Simulation summary

Calculations on Al1 Ga1 Ge2 Sr1 (I-4m2, No. 119) with PET-MAD-S 1.6 (machine-learned potential) (remark: doubtful: it relaxed to a cell whose proportions differ from the given one's by over 8%) yield a shear modulus (Hill average) of 11.62 GPa, a Young's modulus (Hill average) of 32.27 GPa, an elastic constant C11 of 85.05 GPa, an elastic constant C12 of 35.04 GPa, an elastic constant C13 of 35.37 GPa and an elastic constant C33 of 58.29 GPa.
With DFT-LDA, we obtain for Zr4CoPd (I422) a volume of 18.1 Å³ per atom.
Calculations on Al2 B1 Ga2 N5 (R3m, No. 160) with HSE06 hybrid DFT yield a mean electron effective mass of 0.41 electron masses.
Calculations on chalcopyrite AgInS2 (I-42d) (-1% uniaxial strain along [100]) with HISS yield a calculated band gap of 2.09 eV. As measured, unstrained AgInS2 (chalcopyrite, I-42d) has a band gap of 1.9 eV.